DFT results

compound & space group & functional & enthalpy of formation [eV/atom] \\
\hline
Zr8H9 & F-43m & GGA-PBEsol & -0.4 \\
Cd13Sb10 & P1 & r2SCAN+rVV10 & -0.1 \\